Simulation summary

With transition-state theory on r²SCAN+rVV10 with PBEsol's prefactor, we obtain for a single Ni adatom at an A step (with a square microfacet) of Pd(111) (remark: this method missed its lab check on barriers; the slab's magnetism may be an artefact) a single-path hop rate of a step-attached adatom along the step foot at 25 °C of 20000 s⁻¹, a single-path hop rate of a step-attached adatom along the step foot at 100 °C of 1e+06 s⁻¹, a single-path hop rate of a step-attached adatom along the step foot at 250 °C of 8.4e+07 s⁻¹ and a single-path hop rate of a step-attached adatom along the step foot at 400 °C of 9.8e+08 s⁻¹.
With transition-state theory on r²SCAN+rVV10 with PBEsol's prefactor, we obtain for a single In adatom at an A step (with a square microfacet) of Ru(0001) (remark: this method missed its lab check on barriers; the slab's magnetism may be an artefact) a single-path hop rate of a step-attached adatom along the step foot at 25 °C of 350000 s⁻¹, a single-path hop rate of a step-attached adatom along the step foot at 100 °C of 8.3e+06 s⁻¹, a single-path hop rate of a step-attached adatom along the step foot at 250 °C of 3.1e+08 s⁻¹ and a single-path hop rate of a step-attached adatom along the step foot at 400 °C of 2.3e+09 s⁻¹.
With transition-state theory on RPBE with r²SCAN+rVV10's prefactor, we obtain for an isolated Mg adatom at the B-type step (triangular microfacet) on Zn(0001) (remark: the same calculation in r2SCAN+rVV10 missed its lab check on barriers) a single-path hop rate of a step-attached adatom along the step foot at 25 °C of 3.8e+09 s⁻¹, a single-path hop rate of a step-attached adatom along the step foot at 100 °C of 1.5e+10 s⁻¹ and a single-path hop rate of a step-attached adatom along the step foot at 250 °C of 6.9e+10 s⁻¹.
Calculations on a single Bi adatom at an A step (with a square microfacet) of Re(0001) with transition-state theory on r²SCAN+rVV10 (remark: this method missed its lab check on barriers) yield a single-path hop rate of a step-attached adatom along the step foot at 25 °C of 0.25 s⁻¹, a single-path hop rate of a step-attached adatom along the step foot at 100 °C of 100 s⁻¹, a single-path hop rate of a step-attached adatom along the step foot at 250 °C of 97000 s⁻¹ and a single-path hop rate of a step-attached adatom along the step foot at 400 °C of 4.3e+06 s⁻¹.